First-principles data

With DFT-r2SCAN, we obtain for Sr3Be4N4Te (space group I4/mcm, #140) (remark: without LO-TO splitting) a highest phonon wavenumber at q = 0 (without LO–TO splitting) of 1030 cm^-1. With DFT-r2SCAN, we obtain for Rb3WO4F (space group I4/mcm, #140) (remark: without LO-TO splitting) a highest phonon wavenumber at q = 0 (without LO–TO splitting) of 945 cm^-1. With r²SCAN+rVV10, we obtain for magnesium bromide chloride (space group P-3m1, #164) (remark: without LO-TO splitting) a highest phonon wavenumber at q = 0 (without LO–TO splitting) of 369 cm^-1. With DFT-r2SCAN, we obtain for AcAlO3 (space group Pm-3m, #221) (remark: without LO-TO splitting) a highest phonon wavenumber at q = 0 (without LO–TO splitting) of 591 cm^-1. Calculations on La2ScAlO6 (space group R-3, #148) with DFT-r2SCAN (remark: without LO-TO splitting) yield a highest phonon wavenumber at q = 0 (without LO–TO splitting) of 731 cm^-1. With HSE06+D3, we obtain for Pb2OS (space group P4/nmm, #129) (remark: without LO-TO splitting) a highest phonon wavenumber at q = 0 (without LO–TO splitting) of 448 cm^-1. With r²SCAN+rVV10, we obtain for BiSbBr4Cl2 (space group C2, #5) (remark: without LO-TO splitting) a highest phonon wavenumber at q = 0 (without LO–TO splitting) of 217 cm^-1. With r²SCAN+rVV10, we obtain for Li4TeI2 (space group R-3m, #166) (remark: without LO-TO splitting) a highest phonon wavenumber at q = 0 (without LO–TO splitting) of 353 cm^-1.